With TASK, we obtain for an interstitial H atom close to the interface of amorphous HfO2 with single-layer MoS2 (site in a-HfO2 at 5.9 Å from interface no. 2, bound to 1 O in the +1 state and to 2 Hf in the -1 state) (remark: one site in one model; one charge is only metastable; not converged with the cell's size; the same calculation in HSE06 missed its lab check) a Fermi level at the +1/-1 charge-state crossover, relative to the monolayer MoS2 VBM of 3.08 eV. With HSE06+D3(BJ), we obtain for S on O's site near the interface of amorphous Al2O3 on monolayer MoS2 (1.0 Å into the amorphous Al2O3 from interface 1, at a site bonded to 3 Al) (remark: one site in one model; includes a wider rearrangement of the stack; not converged with the cell's size; this method missed its lab check) a Fermi level at the +2/0 charge-state crossover, relative to the monolayer MoS2 VBM of 0.68 eV, a transition level below conduction band of monolayer MoS2 (+2/0) of 1.44 eV, a +2/0 CTL referenced to the VBM of amorphous Al2O3 of 1.26 eV and a trap depth below the conduction band of amorphous Al2O3, +2/0 transition of 4.17 eV.